When ZrTiSi (P31m) is calculated with DFT (PBEsol), the DOS near E_F (about ±0.4 eV) is 0.790 states/eV per atom. We ran DFT (PBEsol) on a neutral Vac_Hf center (next to 6 N) in CrHfCN (P3m1) (48-atom cell) and found that its DOS near E_F (about ±0.4 eV) is 0.504 states/eV per atom, its spin polarization near the Fermi level is 44.69 %, its net magnetic moment of the simulation cell (spin only) is 17.2 Bohr magnetons and its highest spin moment of any atom is 2.043 Bohr magnetons. We ran DFT (PBEsol) on a neutral B_i center in Zr3Pt2PdZn3 (P31m) (27-atom cell) and found that its DOS near E_F (about ±0.4 eV) is 0.584 states/eV per atom. When SrCa2Zn2 (C2/m) is calculated with r2SCAN meta-GGA, the DOS near E_F (about ±0.4 eV) is 0.804 states/eV per atom.